Computed values

Gd-doped layered hexagonal AlN (8.33% of cation sites, layers held flat), epitaxially strained to the (0001) plane of the wurtzite phase at -2% biaxial strain, single Al₄₄Gd₄N₄₈ SQS
functional: r2SCAN+rVV10
effective number of nearest neighbors of Al: 3.2
mean Al bond length: 1.784 angstrom
effective number of nearest neighbors of Gd: 4.0
mean Gd bond length: 2.142 angstrom
effective number of nearest neighbors of N: 3.1
mean N bond length: 1.787 angstrom

layered hexagonal (held flat) Al0.75Sc0.25N with compensating vacancies on 4.17% of the cation sites and compensating vacancies on 4.17% of the N sites, zero external stress, random alloy modelled by one Al₃₄Sc₁₂N₄₆ SQS
functional: r2SCAN+rVV10
effective number of nearest neighbors of Al: 4.3
mean Al bond length: 1.950 angstrom
effective number of nearest neighbors of Sc: 4.7
mean Sc bond length: 2.100 angstrom
effective number of nearest neighbors of N: 4.3
mean N bond length: 1.981 angstrom

vacancy-compensated Al-doped HfO₂ in the antipolar Pbca structure, 6.25% Al on cation sites, 1.56% V_O on O sites, on a (001) polar-phase template at -2% epitaxial strain, in its own energetically favored orientation, one Hf₃₀Al₂O₆₃ quasirandom configuration
functional: r2SCAN+rVV10
effective number of nearest neighbors of Al: 5.6
mean Al bond length: 1.962 angstrom
effective number of nearest neighbors of Hf: 6.7
mean Hf bond length: 2.127 angstrom
effective number of nearest neighbors of O: 3.4
mean O bond length: 2.114 angstrom

wurtzite-type AlN with magnesium substituted on 16.7% and titanium on 16.7% of the cation sites, (0001) layer biaxially strained by -2%, one Al₃₂Mg₈Ti₈N₄₈ quasirandom cell, no configurational averaging
functional: r2SCAN+rVV10
effective number of nearest neighbors of Al: 3.9
mean Al bond length: 1.878 angstrom
effective number of nearest neighbors of Mg: 3.9
mean Mg bond length: 2.027 angstrom
effective number of nearest neighbors of Ti: 3.9
mean Ti bond length: 1.906 angstrom